Computed values

- gas-phase reaction [Mg(SH)2]2 → 2 Mg(SH)2: a collision-limit estimate on ωB97M(2)//PBE0-D3(BJ) (remark: not checked against measurements) log10 of an upper bound on the high-pressure rate constant in s⁻¹ (200 °C) -0.8, log10 of an upper bound on the high-pressure rate constant in s⁻¹ (300 °C) 2.6, log10 of an upper bound on the high-pressure rate constant in s⁻¹ (400 °C) 5.0
- the gas-phase reaction ZrMeCl3 → ZrMeCl2 + Cl: a collision-limit estimate on ωB97M-V//PBE0-D3(BJ) (remark: not checked against measurements) log10 of an upper bound on the high-pressure rate constant in s⁻¹ (200 °C) -37.2, log10 of an upper bound on the high-pressure rate constant in s⁻¹ (300 °C) -27.6, log10 of an upper bound on the high-pressure rate constant in s⁻¹ (400 °C) -20.9
- the gas-phase reaction TaCl5(py) → TaCl5 + pyridine, py: pyridine: a collision-limit estimate on ωB97M(2)//PBE0-D3(BJ) (remark: not checked against measurements) log10 of an upper bound on the high-pressure rate constant in s⁻¹ (200 °C) 4.6, log10 of an upper bound on the high-pressure rate constant in s⁻¹ (300 °C) 7.1, log10 of an upper bound on the high-pressure rate constant in s⁻¹ (400 °C) 8.8
- gas-phase reaction SbMe2(NEtMe) → SbMe2 + NEtMe: a collision-limit estimate on PBE0-D3(BJ) (remark: not checked against measurements) log10 of an upper bound on the high-pressure rate constant in s⁻¹ (200 °C) -3.2, log10 of an upper bound on the high-pressure rate constant in s⁻¹ (300 °C) 0.7, log10 of an upper bound on the high-pressure rate constant in s⁻¹ (400 °C) 3.5